## monoclinic ZrO$_2$, Ti$_\text{Zr}$, charge -1, spin 1/2, about C1 symmetry, nucleus: Zr with 7 O at 2.08 to 2.27 Å, 3.45 Å from the atom with the most spin
HSE06 results
remark: hardly checked against measurements for such a metal; the isotropic part lacks core polarization
Zr-91 spin-dipolar hyperfine constant A$_{dip}$ (A∥ = A$_{iso}$ + 2A_dip): 0.18 MHz